With ωB97M-V//ωB97X-D3(BJ), we obtain for SH⁻ loss from Ti(SH)₂⁻ to form Ti(SH) in the gas phase (remark: not checked against measurements; a ground state's spin is unsure) a dissociation energy (T = 0 K) of 2.86 eV. With HSE06-D3(BJ)//r2SCAN+rVV10, we obtain for the reaction O-H* + MoO2Cl2 → O-MoO2Cl* + HCl (first ligand exchange) on OH-terminated β-Ga₂O₃(010) with 5.8 terminal OH/nm² plus 5.8 bridging OH/nm² (1.37 nm² cell) (remark: not checked against measurements) a precursor-state adsorption energy before reaction (negative = bound) of -1.75 eV, a reaction energy from separated reactants to separated products of -0.98 eV, an overall reaction energy at the best site found, separated reactants to separated products of -1.19 eV, a reaction energy to the adsorbed product state, referenced to the separated reactants, before desorption of -1.37 eV and an energy of desorption of the gaseous product of 0.38 eV. Calculations on the dissociation of adsorbed CF₃C(O)CC(CF)O into adsorbed CF₂C(O)CC(CF)O and F on Cu(111) with r2SCAN+rVV10//rev-vdW-DF2 (remark: the same calculation in rev-vdW-DF2 missed its lab check) yield a transition-state energy relative to the adsorbed reactant of 0.79 eV. Calculations on a single Cu adatom on two layers of pseudomorphic W on Mo(110) with r2SCAN+rVV10 (remark: the added element's arrangement is assumed) yield a nearest W neighbor distance in the transition-state geometry of the most favorable hop of 2.48 Å, a height above the topmost atom of the clean surface at the saddle point of the lowest-barrier hop of 2.05 Å, a QTAIM (Bader) charge at the saddle point of the lowest-barrier hop of -0.17 e and an absolute Hirshfeld spin moment of the adatom at the saddle point of the easiest hop of 0.00 μB. With r2SCAN with HSE06 band edges, we obtain for Ir on Zn's site in wurtzite ZnO (P63mc) (with the pure elements as reservoirs) (remark: not checked against measurements) a formation energy for EF in the middle of the band gap of 4.38 eV and a q minimizing the formation energy E_f(q) at EF = Eg/2 above the VBM of 2 e. Calculations on SiGe cluster model GeH₂(SiH₃)-H undergoing Ge-H oxidation by aqueous HO₂⁻ (3 further explicit waters, etchant at 1 mol/L, one-step oxidation) with ωB97M-V/SMD//B3LYP-D4 (remark: this method missed its lab check) yield a relative electronic energy of the pre-reactive complex (separated reactants set to zero) of -11.8 kJ/mol and a product complex (PC) electronic energy relative to infinitely separated reactants of -384.5 kJ/mol. With B3LYP-D4/C-PCM, we obtain for the first intermediate in the aqueous oxidation of the Ge-Si bond of Ge(OH)2F-SiH3 (a cluster model of SiGe) by H2O2 (3 further explicit waters, etchant at 1 mol/L, multistep oxidation; at this point: with the bond whole) a Ge(central)–Si(leaving) bond length of 2.602 Å. With scalar-relativistic r2SCAN, we obtain for the Sc + Nb system (two neutral atoms in free space) (lowest electronic state found, spin-unrestricted) a ⟨S²⟩ at 2 Å of 2.10. Calculations on the gas-phase dissociation CH2FCHF⁺ → CHF=CHF + H⁺ (parent molecule: 1,2-difluoroethyl radical) with ωB97M-V//ωB97X-D3(BJ) (remark: not checked against measurements) yield a dissociation energy (T = 0 K) of 6.67 eV. With PBEsol, we obtain for Ru at the coincidence interface of Mo(110) with Al-terminated α-Al2O3(0001) (one solute atom per 0.77 nm², matched at 11:4 surface cells, rotated by 7.1°, Al2O3 strained by 2.4% and -3.9%) (remark: not checked against measurements; an idealized interface, with no sites tried inside the Al2O3; the cell's two interfaces act on each other across the thin layer) an energy change on moving the solute from a substitutional site in bulk Mo to the most stable segregation site of -0.84 eV. With r2SCAN+rVV10//rev-vdW-DF2, we obtain for the reaction Al(CH3CH(CH2)CH3)3* → Al(CH3CH(CH2)CH3)2* + CH3CH(CH2)CH3* on Al-terminated γ-TiAl(110) (remark: this method puts whole depositions too far uphill; the slab's lower magnetic state isn't used) an energy of reaction with all species adsorbed separately of -0.27 eV. With rev-vdW-DF2, we obtain for BH₂OC(CF₃)(CHC(CF₃)(O))/Rh(211) a d_min(B–Rh), adsorbate B to surface Rh of 2.10 Å, a d_min(H–Rh), adsorbate H to surface Rh of 1.66 Å, a d_min(C–Rh), adsorbate C to surface Rh of 2.11 Å, a d_min(O–Rh), adsorbate O to surface Rh of 2.15 Å, a longest B-H bond length in the adsorbate of 1.50 Å and a B–O bond distance in the adsorbate of 1.36 Å. Calculations on Al-doped, O-deficient tetragonal Hf₀.₅Zr₀.₅O₂ (P42/nmc) with Al on 6.25% of cation sites and compensating vacancies on 1.56% of O sites (stress-free, one quasi-random Hf15Zr15Al2O63 cell) with r2SCAN+rVV10 yield an ECN of Al of 4.0, a mean bond length of aluminum atoms of 1.820 Å, an ECN of Hf of 6.2, a mean bond length of hafnium atoms of 2.115 Å, an ECN of Zr of 6.6 and a mean bond length of zirconium atoms of 2.149 Å. With r2SCAN, we obtain for the Fᵢ-Oᵢ complex in elemental silicon (Si) (charge -1, Cs symmetry, atom: the defect's F, with 1 Si as neighbours) an on-site force constant along the stiffest axis (all other atoms fixed) of 8.65 eV/Å², an on-site force constant along the intermediate principal axis (all other atoms fixed) of 5.56 eV/Å² and a smallest eigenvalue of the on-site force-constant matrix with all other atoms held fixed of 3.22 eV/Å². With ωB97M-V/C-PCM//B3LYP-D4, we obtain for the cleavage of the Ge–Sn bond by aqueous OH⁻ in the GeF₃-SnH₃ cluster model of GeSn (3 further explicit waters, etchant at 1 mol/L, associative path) (remark: this method missed its lab check; the change with temperature is unreliable) a log10(k_Eyring/s⁻¹) per bond at 80 °C with 1 mol/L etchant of -2.2. Calculations on a Zn atom (bonded to 5 O; to 4 O without the defect; 3.78 Å from the defect) at interstitial H (charge -1; as a hydroxyl; nearest metals Ga at 2.4 Å, Zn at 2.5 Å, Zn at 2.5 Å, Ga at 2.8 Å and In at 3.0 Å) in a-In–Ga–Zn–O with cation ratio In:Ga:Zn = 1:4:1 with HSE06 on r2SCAN geometries (remark: such values missed their lab check; a learned potential made the glass; it may ionize in a larger cell; metals trap two of the electrons, and in HSE06 such forms are almost never as stable as charge +1) yield an electric quadrupole interaction constant C_Q(⁶⁷Zn) of -18.0 MHz.